Simulation summary

dissociative ionization of gaseous HfHCl₃ into HfCl₃ + H⁺ + 2 e⁻ by electron impact | r²SCAN-D4//ωB97X-D3(BJ) (remark: not checked against measurements) | thermodynamic threshold (T = 0 K): 16.77 eV
amorphous InGaZnO₄ generated with a cooling rate of 3 K/ps, Ga atom (bonded to 4 O; 3.68 Å from the defect) at an O vacancy holding two H (charge 0; as two H on metals; the missing O was bonded to 2 In, 1 Ga and 1 Zn; nearest metals Ga at 1.7 Å, Zn at 2.0 Å, In at 2.2 Å, In at 2.6 Å and Zn at 3.3 Å) | r2SCAN meta-GGA (remark: not checked against measurements; a learned potential made the glass; with the core hole its sign may differ) | initial-state contribution to the Ga 1s binding energy shift from the average over Ga atoms in the defect-free film: 0.10 eV | initial-state chemical shift of the Ga 1s XPS binding energy from the same atom's defect-free value: 0.11 eV
bare W(110), surface W atom (bonded to 10 W, and to 3 C of the adsorbate; 0.1 Å above the adsorbate-free surface's top heavy atom) beside intact adsorbed aniline, coverage 0.88 per nm² | r²SCAN ΔSCF on r²SCAN+rVV10 geometries (remark: its lab check passed, but had no case like this) | E_B(W 4f7/2) (E_F = 0, calibrated to one experimental line): 31.20 eV | E_B(W 4f7/2) − E_B(substrate W 4f7/2): -0.19 eV | W 4f7/2 XPS shift due to initial-state effects, measured from the substrate's own peak: -0.12 eV | core-hole screening contribution to the W 4f7/2 BE shift relative to the substrate signal: -0.07 eV
wurtzite CoO(0001) with 5.7 bridging OH per nm² (a model of native cobalt oxide), reaction [C5H7O2]* + Hf(NMe2)4 → NMe2* + [C5H7O2]Hf(NMe2)3* (Hf(NMe2)4 = tetrakis(dimethylamido)hafnium) at a full inhibitor layer of acetylacetone (enol) (bound by Hacac + OH* → C5H7O2* + H2O; 2.8 per nm²), 1.40 nm² cell | optB88-vdW//r²SCAN+rVV10 (remark: not checked against measurements; a surface atom is drawn up, over an unknown barrier; other bonds change too; this method nearly closes the oxide's gap) | ΔE, separated reactants → adsorbed products: 0.16 eV
dissociative electron capture by gaseous TiClBr₂ to give TiClBr⁻ and atomic bromine | PBE0-D3(BJ)//ωB97X-D3(BJ) (remark: not checked against measurements; a ground state's spin is unsure) | thermodynamic threshold (T = 0 K): 2.37 eV
Gd-substituted wurtzite AlN (33.3% cation-site substitution), stress-free, one quasi-random Al32Gd16N48 cell, single domain | r2SCAN meta-GGA (remark: the same calculation in r2SCAN+rVV10 missed its lab check) | piezoelectric coefficient d33: 13.5 pm/V | piezoelectric coefficient d31: -6.3 pm/V | piezoelectric coefficient d15: -6.4 pm/V | d33,f (clamped film, along c): 7.37 pm/V
Kr + Rh system (two neutral atoms in free space), lowest electronic state found, head-on collision, by centre-of-mass energy | scalar-relativistic LDA (remark: not checked against measurements) | internuclear separation at closest approach for E = 1 eV: 1.939 angstrom | internuclear separation at closest approach for E = 3 eV: 1.822 angstrom | internuclear separation at closest approach for E = 10 eV: 1.617 angstrom | internuclear separation at closest approach for E = 30 eV: 1.390 angstrom | internuclear separation at closest approach for E = 100 eV: 1.129 angstrom | internuclear separation at closest approach for E = 300 eV: 0.899 angstrom
In-Ga-Zn oxide (amorphous, 3:1:2 metal atomic ratio), Zn atom (bonded to 4 O at 1.91 to 2.09 Å), defect-free, quenched sample 7 | r²SCAN with semicore states (remark: such values missed their lab check; a learned potential made the glass; the sign means little, as η is near 1) | ⁶⁷Zn quadrupolar coupling constant C_Q: 23.4 MHz
gaseous CoCl2(NH2)⁺, sextet, cation of: amidodichlorocobalt | B2GP-PLYP-D3(BJ)//ωB97X-D3(BJ) (remark: the quartet is spin-contaminated, so the true gap may differ much) | electronic energy of the quartet relative to the sextet: 0.50 eV
bare (110)-oriented molybdenum surface, ordered monolayer of the thiol C12H23F3S (R-SH → RS* + ½ H2, R = 12,12,12-trifluorododecyl), 3.58 molecules per nm², 1 per cell | rev-vdW-DF2 (remark: this kind of calculation missed its lab check) | coating thickness t (highest atom of the surface before coating to highest atom of the monolayer, H ignored): 13.4 angstrom
α-cristobalite SiO₂(101) slab bearing 4.9 single silanols (≡Si-OH) per square nanometer of surface, band of the rock of CH3 bonded to O (4 modes per cell) at the reacting site after the step O-H* + SiPh(OMe)3 → O-SiPh(OMe)2* + MeOH, 1.6 nm² cell | r²SCAN+rVV10 (remark: such values missed their lab check in r2SCAN+rVV10; the product may have lower forms) | minimum harmonic wavenumber among the band's modes: 1173 1/cm | harmonic vibrational frequency of the band's highest mode: 1211 1/cm | harmonic vibrational wavenumber for light polarised along the surface normal: 1175 1/cm | harmonic vibrational wavenumber for polarisation in the surface plane: 1198 1/cm
Pt in place of one Al atom in the top plane of the Al/Ru-terminated RuAl(110) surface | RPBE on rescaled rev-vdW-DF2 geometries (remark: the same calculation in rev-vdW-DF2 missed its lab check on pure metals) | Pt-for-Al substitution energy vs. solid platinum and aluminum: 1.27 eV | energy of the impurity at this site relative to the same kind of site 4.2 Å deep (negative means more stable here): -0.40 eV
amorphous In-Ga-Zn oxide (In:Ga:Zn = 1:2:1), O atom (bonded to 1 Ga and 2 Zn; to 1 In, 1 Ga and 1 Zn without the defect; 3.86 Å from the defect) at interstitial H (charge -1; as a hydroxyl; nearest metals In at 2.5 Å, In at 2.6 Å, In at 2.6 Å, Ga at 2.9 Å and In at 3.0 Å) | r2SCAN meta-GGA (remark: such values missed their lab check; a learned potential made the glass; it may ionize in a larger cell; metals trap two of the electrons, and in HSE06 such forms are almost never as stable as charge +1; includes a lasting rearrangement of the glass) | C_Q(¹⁷O): 5.59 MHz | quadrupole asymmetry parameter η: 0.38
bare (001) surface of monoclinic HfO₂, O atom (bonded to Mo) of intact adsorbed MoO2Cl2, coverage 0.95 per nm² | HSE06 ΔSCF on r²SCAN+rVV10 geometries (remark: its lab check passed, but had no case like this; the surface is metastable, as it has a lower form; partly dissociated, with a bond stretched by over 18%; at best metastable, as a reacted form is lower; a bond of the surface opens) | O 1s XPS peak position on a binding-energy scale zeroed at the adsorbate-free surface's vacuum level and calibrated with one measured line: 536.48 eV | E_B(O 1s) − E_B(substrate O 1s): 0.44 eV
the aqueous oxidation of the Ge-Si bond of Ge(SiH3)(OH)2-SiH3 (a cluster model of SiGe) by H2O2, 1 further explicit water, etchant at 1 mol/L, multistep oxidation | LC-ωPBE-D3(BJ)/SMD//B3LYP-D4 (remark: this method missed its lab check) | Gibbs free energy of association of the separated reactants into the reactant complex at 25 °C: 21.6 kJ/mol | ΔG‡(TS1) relative to separated reactants (Si–O formation + 2 H transfers, 25 °C): 95.8 kJ/mol | free energy of INT1 (bond still intact) relative to isolated reactants at 25 °C: 101.0 kJ/mol | free energy of the second transition state (Ge–Si bond breaking) relative to the isolated reactants at 25 °C: 119.5 kJ/mol | G_rel of Int2 (bond cleaved without replacement, T = 25 °C, isolated reactants as zero): 66.9 kJ/mol | Gibbs energy of the third transition state relative to the separated reactants (Ge-O forms, O-O breaks and 2 H transfers, 25 °C): 120.5 kJ/mol
one Cl atom filling a single Al vacancy 4.4 Å beneath the Al/Ir-terminated (110) facet of IrAl | BEEF-vdW on rescaled rev-vdW-DF2 geometries (remark: the same calculation in rev-vdW-DF2 missed its lab check on pure metals) | energy to replace one aluminum atom with chlorine, referred to gaseous HCl less half a molecule of H₂ and to solid aluminum: 7.27 eV
cubic AlNi [Pm3̄m], Ir_Al | RPBE + defect scattering theory (remark: not checked against measurements) | specific residual resistivity (dilute limit): 10.0 μΩ cm per at.%
In-Ga-Zn oxide (amorphous, 3:1:1 metal atomic ratio), O atom (neighbours Ga at 1.85 Å (which has 4 O), In at 2.09 Å (6 O), In at 2.10 Å (6 O)), defect-free, quenched sample 1, 1 eV broadening, energy scale calibrated to ZnO's measured peak | r²SCAN with half a core hole (remark: not checked against measurements; a learned potential made the glass) | X-ray absorption cross-section σ at O K-edge peak 1 of 2: 0.87 Mb | σ_abs at O K-edge peak 2 of 2: 1.31 Mb
BPSG (Si₂₈B₆P₄O₇₅ model, Si:B:P = 14:3:2), reaction B-O + H2O → B-OH + H-O of one molecule with one B-O bond, at one 1.36 Å bond picked for a low transition state, with the attacked B bonded to 3 O, and the leaving O to 1 B and 1 Si at an angle of 160° to the bond | r²SCAN+rVV10 (remark: the glass is a bond-switching model) | zero-point vibrational energy correction for the pre-reactive complex with respect to the separated molecule and glass: 0.11 eV | ZPE(TS) − ZPE(free gas) − ZPE(empty glass): 0.00 eV | zero-point contribution to the energy of reaction (referenced to the isolated molecule and pristine glass): 0.13 eV
the gas-phase dissociative electron attachment e⁻ + InMe2Br → InMe2 + Br⁻ | PBE0-D3(BJ)//ωB97X-D3(BJ) (remark: not checked against measurements) | thermodynamic threshold (T = 0 K): 0.52 eV
the gas-phase dissociative electron attachment e⁻ + SiMe2(NHtBu) → SiMe2⁻ + NHtBu | PBE0-D3(BJ)//ωB97X-D3(BJ) (remark: not checked against measurements) | thermodynamic threshold (T = 0 K): 2.71 eV
rhombohedral AlLaO₃, N_O, charge +3, atom: Al with 4 O at 1.72 to 1.96 Å and 1 N at 1.83 Å, 1.8 Å from the defect | r²SCAN ΔSCF (remark: such values missed their lab check, which had only other elements) | Al 2p XPS chemical shift relative to the defect-free host: 0.20 eV | initial-state term of ΔE_B(Al 2p) (defective minus perfect crystal): 0.22 eV | final-state relaxation contribution to the Al 2p BE shift from the perfect-lattice value: -0.02 eV
Ir(111), with a quarter layer of O in fcc hollows (2×2), surface Ir atom (bonded to H and 9 Ir; 1.2 Å below the adsorbate-free surface's top heavy atom) beside reacted CH2 (split into CH (on Ir and O) and H (on Ir)), coverage 0.98 per nm² | RPBE ΔSCF on r²SCAN+rVV10 geometries (remark: other products may be lower) | E_B(Ir 4f7/2) (E_F = 0, calibrated to one experimental line): 60.44 eV | E_B(Ir 4f7/2) − E_B(substrate Ir 4f7/2): -0.37 eV
defective SrHfO₃ in the perovskite structure with 1 O vacancy and 2 Hf-site Y per 8 f.u., lowest arrangement found, stress-free, space group Pm, pseudocubic axes a ≤ b ≤ c, single domain at 0 K and fixed strain | r²SCAN+rVV10 with PBEsol's Born charges and ε∞ (remark: this method missed its lab check) | smallest principal component of the static permittivity tensor: 23.0 | middle eigenvalue of the static dielectric tensor: 26.1 | highest principal value of the static permittivity tensor: 31.3
magnesium- and titanium-codoped wurtzite Al₀.₆₇Sc₀.₃₃N, with 8.33% and 8.33% of cation sites occupied, respectively, stress-free, one quasi-random Al24Sc16Ti4Mg4N48 cell | DFT (PBEsol) (remark: the same calculation in r2SCAN+rVV10 missed its lab check) | ordinary component of the high-frequency dielectric tensor, E ⊥ c: 5.87 | extraordinary component of the high-frequency dielectric tensor, E ∥ c: 6.39
polar Pca2₁ HfO₂ containing Dy on 6.25% of cation sites together with compensating O-site vacancies on 1.56% of O sites, stress-free, one quasi-random Hf30Dy2O63 cell, uniform polarization reversal through the tetragonal structure | r²SCAN+rVV10 (remark: the tetragonal structure is distorted; 4f levels left out) | cell volume per cation at the saddle point: 33.55 Å³ | theoretical band gap (at the transition state): 4.34 eV
Si dangling bond (backed by two Ge and one O) with added F near the interface of HfO2/SiO2 on Si0.75Ge0.25(001) strained to Si, 0.4 Å into the Si0.75Ge0.25 from interface 4, the lower (001) face of Si0.75Ge0.25 against SiO2 | HSE06 hybrid DFT (remark: one site in one model; shallow levels aren't counted; a lower structure may be missing) | equilibrium defect charge state across the full band gap of Si₀.₇₅Ge₀.₂₅: 0.00 e
a bilayer of MoSSe (Se-Mo-S from the bottom) on WSe2 in AbA BcB stacking, sites lettered from the bottom, anions in capitals, strained to a common lattice | r²SCAN+rVV10 (remark: not checked against measurements) | vacuum-aligned VBM at Γ (upper-side vacuum): -6.015 eV | proportion of the valence-band-edge state localised in layer 1 from the bottom: 26 % | proportion of the valence-band-edge state localised in layer 2 from the bottom: 74 % | E_CBM(K) − E_vac (top side): -4.733 eV | CBM weight on layer 1 from the bottom: 0.00 % | CBM weight on layer 2 from the bottom: 100 %
entrance-channel complex of the gas-phase TaF₅ + SiH₃ → TaF₄ + SiH₃F abstraction, doublet | ωB97X-D3(BJ) | S − ΣS(free reactants) at 298 K, 1 bar: -126.0 J/(mol K) | additional inter-reactant Ta–Si bond distance: 3.03 angstrom | Mayer bond order of the extra tantalum–silicon bond connecting the two reactant fragments: 0.29 | q_Hirshfeld (first reactant fragment): -0.19 e | net unpaired spin population on the atoms from the first reactant: 0.32
near-interfacial V_O defect with one N atom added, a-SiO₂ on a-InGaZnO₄, model #2, 0.5 Å into the amorphous InGaZnO4 from interface 1 | HISS (remark: one site in one model; includes a wider rearrangement of the stack; a lower structure may be missing; not checked against measurements) | energy released on binding a free N atom, with the defect in charge state +2 both before and after: 0.74 eV | N binding energy with E_F at the valence band edge of a-InGaZnO₄ (free-atom reference, positive = bound): 2.04 eV | energy required to remove the N atom to a free atom, with the Fermi level at midgap of amorphous InGaZnO₄: 1.55 eV
HfO₂:(Ta,N) in the polar Pca2₁ phase, 12.5% cation-site Ta and 6.25% anion-site N, stress-free, one quasi-random Hf28Ta4O60N4 cell | r²SCAN+rVV10 | mean static dielectric constant at fixed strain: 22.6 | static dielectric constant along the long a axis at fixed strain: 20.2 | static dielectric constant along b at fixed strain: 23.9 | polar-axis (c) static dielectric constant, strain-clamped: 23.8
Ge(111), with one H on each top Ge atom, removal of one surface atom as GeH(g), 1.25 nm² cell | rev-vdW-DF2//r²SCAN+rVV10 (remark: not checked against measurements; an upper bound) | removal energy at the easiest site found, with any ligands taken from the surface: 4.74 eV